Simulation summary

[RPBE] one adsorbed Hf atom on an Ni(111) substrate: minimum adatom–Ni distance in the ground-state adsorption geometry = 2.34 angstrom, z_ad − z_top(clean) at the lowest-energy site = 1.78 angstrom, Bader charge in the most favourable adsorption site = 1.09 e, adatom local spin magnetic moment, magnitude, by Hirshfeld analysis at the energetically most favorable site = 0.17 μB, ΔE(hcp − fcc) = -0.091 eV